DFT results

r²SCAN with semicore states run on low-density amorphous InGaZnO4 (5.24 g/cm³), Zn atom (bonded to 4 O at 1.94 to 2.03 Å), no defects, quench #2 (remark: such values missed their lab check; a learned potential made the glass) finished: quadrupole coupling C_Q of ⁶⁷Zn = 39.1 MHz